{"compound": "Sn4S5SeTe2", "space_group": "Pm", "method": "HISS", "electronic density of states near the Fermi level (within about 0.4 eV) [states/eV per atom]": 0.129}
{"compound": "HfPdIn", "space_group": "P31m", "system": "Hg substituting for In, 1 in 9", "method": "HSE06", "electronic density of states near the Fermi level (within about 0.4 eV) [states/eV per atom]": 0.297}
{"compound": "Zr2Al3", "space_group": "Fdd2", "system": "In_Al center (10-fold site), 1 in every 18 substituted", "method": "LDA", "electronic density of states near the Fermi level (within about 0.4 eV) [states/eV per atom]": 0.591}
{"compound": "Pd9AuSn2", "space_group": "P4/mmm", "system": "V_Pd (q = 0) center (site 4 of 4), simulation box of 24 atoms", "method": "r2SCAN", "electronic density of states near the Fermi level (within about 0.4 eV) [states/eV per atom]": 0.671}
{"compound": "HfZr5TiN7", "space_group": "Cm", "system": "Cl_N center (site 2 of 7), 1 in every 21 substituted", "method": "v2-sregTM", "electronic density of states near the Fermi level (within about 0.4 eV) [states/eV per atom]": 0.359}
{"compound": "rock-salt TiC", "space_group": "Fm-3m", "system": "La substituting for Ti, 1 in 16", "method": "HSE06", "electronic density of states near the Fermi level (within about 0.4 eV) [states/eV per atom]": 0.137}
{"compound": "ScHf2Pt2", "space_group": "P4/mbm", "system": "Hf_Sc (q = 0) center, simulation box of 30 atoms", "method": "LDA", "electronic density of states near the Fermi level (within about 0.4 eV) [states/eV per atom]": 0.949}
{"compound": "YCo2Ge2", "space_group": "Cmme", "system": "Zn_Co center (5-fold site), 1 in every 12 substituted", "method": "HISS", "electronic density of states near the Fermi level (within about 0.4 eV) [states/eV per atom]": 0.363}
{"compound": "Ta2Co3Si", "space_group": "P63/mmc", "system": "Ga_Si center, 1 in every 6 substituted", "method": "r2SCAN", "electronic density of states near the Fermi level (within about 0.4 eV) [states/eV per atom]": 0.944}
{"compound": "Ga3AlN2Sb2", "space_group": "P1", "system": "Sb_Ga (q = 0) center (site 6 of 6), simulation box of 32 atoms", "method": "r2SCAN", "electronic density of states near the Fermi level (within about 0.4 eV) [states/eV per atom]": 0.198}
{"compound": "Zr2Ta3Si4", "space_group": "P21/c", "system": "V_Ta (q = 0) center (14-fold site), simulation box of 36 atoms", "method": "r2SCAN", "electronic density of states near the Fermi level (within about 0.4 eV) [states/eV per atom]": 0.337}
{"compound": "Mo6TlS8", "space_group": "R-3", "method": "r2SCAN", "electronic density of states near the Fermi level (within about 0.4 eV) [states/eV per atom]": 0.590}
{"compound": "Sn5Ge7", "space_group": "P3", "system": "In_Sn center (next to 1 Ge and 3 Sn), 1 in every 15 substituted", "method": "HSE06", "electronic density of states near the Fermi level (within about 0.4 eV) [states/eV per atom]": 0.110}
{"compound": "Ga2Al6N7P", "space_group": "P3m1", "system": "Mg_Al center (site 6 of 6), 1 in every 18 substituted", "method": "HSE06", "electronic density of states near the Fermi level (within about 0.4 eV) [states/eV per atom]": 0.019}
{"compound": "6R-tantalum diselenide", "system": "Sb_Se center (site 2 of 4), 1 in every 16 substituted", "method": "rVV10", "electronic density of states near the Fermi level (within about 0.4 eV) [states/eV per atom]": 0.606}
{"compound": "SrIr2GaSn", "space_group": "Cmme", "system": "Pb_Sn center, 1 in every 6 substituted", "method": "N12", "electronic density of states near the Fermi level (within about 0.4 eV) [states/eV per atom]": 0.449}
{"compound": "FeCo5Ga2", "space_group": "I4/mmm", "system": "Al_Ga center, 1 in every 8 substituted", "method": "vdW-DF2", "electronic density of states near the Fermi level (within about 0.4 eV) [states/eV per atom]": 0.909, "spin polarisation near the Fermi level [%]": -52.65, "M_tot per cell [Bohr magnetons]": 35.28, "highest spin magnetic moment among all atomic sites [Bohr magnetons]": 2.656}
{"compound": "TaW4Ir5", "space_group": "P4/mmm", "system": "neutral W vacancy (site 2 of 2), 40-atom cell", "method": "PBEsol", "electronic density of states near the Fermi level (within about 0.4 eV) [states/eV per atom]": 0.616}
{"compound": "Nb3Mo", "space_group": "Fm-3m", "method": "HSE06", "electronic density of states near the Fermi level (within about 0.4 eV) [states/eV per atom]": 0.930}
{"compound": "La5Ir2Sn", "space_group": "Fmmm", "method": "optB88-vdW", "electronic density of states near the Fermi level (within about 0.4 eV) [states/eV per atom]": 0.974}
{"compound": "AlB2-type hafnium diboride", "system": "Mn_Hf center, 1 in every 8 substituted", "method": "OFR2", "electronic density of states near the Fermi level (within about 0.4 eV) [states/eV per atom]": 0.129, "M_tot per cell [Bohr magnetons]": 3.337, "highest spin magnetic moment among all atomic sites [Bohr magnetons]": 3.327}
{"compound": "Au2CuAg5", "space_group": "I4/mmm", "method": "r²SCAN+SOC", "electronic density of states near the Fermi level (within about 0.4 eV) [states/eV per atom]": 0.266}
{"compound": "4H-niobium diselenide", "system": "Te_Se center (site 3 of 4), 1 in every 24 substituted", "method": "r²SCAN-L", "electronic density of states near the Fermi level (within about 0.4 eV) [states/eV per atom]": 0.754}
{"compound": "Ag9Cu3Sn4", "space_group": "Pm", "system": "H_i (q = 0) center, simulation box of 32 atoms", "method": "r²SCAN+D3(BJ)-ATM", "remark": "doubtful: the k-mesh, or the interpolation on it, may be too coarse", "electronic density of states near the Fermi level (within about 0.4 eV) [states/eV per atom]": 0.265}
{"compound": "MnGaAl", "space_group": "Amm2", "system": "Zn substituting for Al (site 1 of 2), 1 in 12", "method": "PBEsol", "electronic density of states near the Fermi level (within about 0.4 eV) [states/eV per atom]": 0.596, "spin polarisation near the Fermi level [%]": 1.13, "M_tot per cell [Bohr magnetons]": 14.56, "highest spin magnetic moment among all atomic sites [Bohr magnetons]": 1.450}
{"compound": "ZrTaNbN", "space_group": "P4/nmm", "method": "SG4", "electronic density of states near the Fermi level (within about 0.4 eV) [states/eV per atom]": 0.672}
{"compound": "Au5Sn2Sb2", "space_group": "C2/m", "system": "V_Sn (q = 0) center, simulation box of 27 atoms", "method": "r2SCAN", "electronic density of states near the Fermi level (within about 0.4 eV) [states/eV per atom]": 0.371}
{"compound": "NbMoCo4", "space_group": "P-3m1", "method": "r2SCAN", "electronic density of states near the Fermi level (within about 0.4 eV) [states/eV per atom]": 1.177, "spin polarisation near the Fermi level [%]": -20.66}
{"compound": "TiRhPtPd", "space_group": "P-1", "method": "r²SCAN+SOC", "electronic density of states near the Fermi level (within about 0.4 eV) [states/eV per atom]": 0.616}
{"compound": "Hf4InGeN2", "space_group": "P-6m2", "system": "V_In (q = 0) center, simulation box of 32 atoms", "method": "revTPSS", "electronic density of states near the Fermi level (within about 0.4 eV) [states/eV per atom]": 0.430}
{"compound": "Y6RhIn2", "space_group": "P-62m", "system": "V_Y (q = 0) center (14-fold site), simulation box of 27 atoms", "method": "PBEsol", "electronic density of states near the Fermi level (within about 0.4 eV) [states/eV per atom]": 1.177}
{"compound": "HfNbTi2O8", "space_group": "Pmm2", "method": "HSE06", "electronic density of states near the Fermi level (within about 0.4 eV) [states/eV per atom]": 0.239}